Crystal, Symmetry, Case, Method, Remark, Result
rock-salt TiC, Fm-3m, Rh on Ti's site, PBEsol, not checked against measurements, ΔE_f at a hydrostatic volume change ΔV/V_0 = -1.5% -12 meV; ΔE_f at a hydrostatic volume change ΔV/V_0 = +1.5% 13 meV; change in defect formation energy at -2% biaxial strain in the (001) plane -29 meV; change in defect formation energy at +2% biaxial strain in the (001) plane 28 meV; ΔE_f at -1% strain under uniaxial stress along [100] -5 meV; ΔE_f at +1% strain under uniaxial stress along [100] 5 meV
Cu(111) (clean surface), -, "reaction BuNH2 → C4H10N* + H* (by N-H scission; BuNH2 = butylamine), 0.88 nm² supercell", r2SCAN+rVV10, not checked against measurements, "E(adsorbed products) − E(separated reactants), with the surface annealed -0.77 eV"
CsCl-type RuAl Σ3 (111̄)/(1̄1̄5)[11̄0] asymmetric tilt boundary, -, -, r2SCAN, -, minimum Al-Al distance 2.70 Å; shortest aluminum-ruthenium distance 2.47 Å; minimum Ru-Ru distance 2.31 Å
one Pd atom on free-standing monolayer 1H-WSe2 with O in place of one Se of the upper face, -, "where it lands from above, in a periodic sheet of 81 atoms", r2SCAN+rVV10, -, "HOMO level, with the atom-side vacuum level as zero -5.15 eV; E_LUMO vs. vacuum level on the side with the atom -3.61 eV"
LaF₃(0001) surface, -, "reaction La* + 3 F* + 3 Ga(NMe2)3(g) → La vacancy + La(NMe2)3(g) + 3 GaF(NMe2)2(g) at a top La atom (originally bonded to 9 F), 1.33 nm² surface cell", RPBE//r2SCAN+rVV10, r2SCAN+rVV10 missed its lab check on which materials etch, energy of the overall reaction per atom removed 5.08 eV
gas-phase reaction Ta(NtBu)(OMe)3 → Ta(NtBu)(OMe)2 + OMe, -, -, PBE0-D3(BJ), -, "Ta-O bond length to the leaving ligand in the reactant 1.895 Å; total Mayer-Wiberg bond order to the leaving ligand 0.92; compliance-based force constant of the bond that breaks 400 N/m; Q_Bader(L), L = leaving ligand, reactant geometry -0.62 e; non-ZPE-corrected dissociation energy to fragments in their unrelaxed geometries 493 kJ mol⁻¹"
"1st intermediate of aq. In-O cleavage by H₂SO₄ (In(OH)₂(H₂O)-OIn(OH)₂(H₂O), cluster model for In₂O₃)", -, "3 further explicit waters, etchant at 1 mol/L, its parts already together, a path on which the metal first binds the new group; at this point: with the bond whole and a new group other than water on the metal", ωB97M-V/SMD//B3LYP-D4, -, Wiberg bond order between the central In and the leaving O 0.37; net atomic charge of the indium centre from intrinsic atomic orbitals 1.57 e; leaving O atom charge (IAO) -0.91 e
Cl on Se's site in free-standing monolayer 2H-WSe2, -, -, r2SCAN+rVV10, "a lower bound, as the guest's own compounds aren't counted; not checked against measurements", "defect formation energy in the neutral charge state, W-rich limit, Cl₂ gas as the Cl reservoir 0.29 eV; defect formation energy in the neutral charge state, Se-rich limit, Cl₂ gas as the Cl reservoir 1.10 eV"
gas-phase dissociation GaMe(NMe2)2⁺ → GaMe(NMe2) + NMe2⁺, -, -, ωB97M-V//ωB97X-D3(BJ), "not checked against measurements; a ground state's spin is unsure; the ion is taken intact, though it has a lower isomer", fragmentation energy at 0 K 4.73 eV
gas-phase dissociative ionization e⁻ + TiCl(OMe) → Ti(OMe) + Cl⁺ + 2 e⁻, -, -, r2SCAN-D4//ωB97X-D3(BJ), not checked against measurements; a ground state's spin is unsure, 0 K thermochemical limit for the reaction 18.33 eV
"amorphous Si₃N₄ film surface with NH₂ and NH site densities of 4.3 and 4.3 nm⁻², respectively", -, "reaction N-H* + MoCp2H2 → N-MoH2(C5H5)* + CpH (MoCp2H2 = bis(cyclopentadienyl)dihydridomolybdenum) at a full inhibitor layer of acetylacetone (enol) (bound by Hacac + NH2* → C5H7O2* + NH3; 3.4 per nm²), in-plane cell area 1.16 nm², pressure of the gas 10 Pa", transition-state theory on HSE06-D3(BJ)//r2SCAN+rVV10, "not checked against measurements; a structure isn't fully relaxed; from a constrained structure, not a true saddle; its edge-sharing tetrahedra may be unusually reactive; one patch of a glass that a learned potential made; the slab has a lower form; with estimated vibrations", log10 of the forward rate constant from the adsorbed state (s⁻¹) at 250 °C -64.8
"methylated amorphous SiO2 (a model of SiOCH), with 2.8 Si-CH3 and 1.4 OH per nm², carrying the product of O-H* + RuCpEt(CO)2 → O-RuEt(CO)2* + CpH", -, "reaction RuEt(CO)2* + H2 → RuH(CO)2* + C2H6, in-plane cell area 1.45 nm², pressure of the gas 10 Pa", transition-state theory on rev-vdW-DF2//r2SCAN+rVV10, not checked against measurements; one patch of a glass that a learned potential made; the slab may have a lower form, "decadic logarithm of the reverse reaction rate constant, k in s⁻¹, at 250 °C 4.6; log10 of the reaction probability per impingement at T = 250 °C -4.8"
gaseous WCp2, -, name: bis(cyclopentadienyl)tungsten, ωB97X-D3(BJ), -, shortest center-to-ligand W-C distance 2.227 Å; longest W(center)–C(ligand) distance 2.340 Å; Cnt–W–Cnt angle (Cnt = cyclopentadienyl centroid) 177 degrees
alpha-Ga₂O₃, No. 167, "Ga vacancy, -3 charge state, 1 × 10²⁰ defects per cm³, excluding phonon scattering by free carriers", r2SCAN + T-matrix and Boltzmann transport, this method missed its lab check on dopants that give free carriers; the defect's scattering is probably a little low; the change in the bonds probably reaches beyond the atoms calculated; a lower structure may have been missed; this charge state may not be the stable one, mean phonon-defect scattering rate τ⁻¹ at a frequency of 1.5 THz 3.1 ns⁻¹; mean phonon-defect scattering rate τ⁻¹ at a frequency of 2 THz 9.7 ns⁻¹; mean phonon-defect scattering rate τ⁻¹ at a frequency of 3 THz 81 ns⁻¹; mean phonon-defect scattering rate τ⁻¹ at a frequency of 4 THz 130 ns⁻¹; mean phonon-defect scattering rate τ⁻¹ at a frequency of 6 THz 130 ns⁻¹; mean phonon-defect scattering rate τ⁻¹ at a frequency of 8 THz 200 ns⁻¹
*BHOH → *BOH + *H over Mo(321), -, -, harmonic transition-state theory on RPBE//rev-vdW-DF2, -, log10(k_f/s⁻¹) at 200 °C 12.0; log10(k_f/s⁻¹) at 300 °C 12.3; log10(k_f/s⁻¹) at 400 °C 12.4; log10 of the reverse reaction rate per site in s⁻¹ at unit coverages and 300 °C 8.6
zinc-blende ZnSe, F-43m, "B on Se's site, in the growth that favours it most, with chemical potentials relative to the elements of 0 eV for B and -1.7 eV for Se", r2SCAN with HSE06 band edges, an unsure finite-size correction; not checked against measurements, "formation energy (charge -3, Fermi level at VBM) 9.92 eV"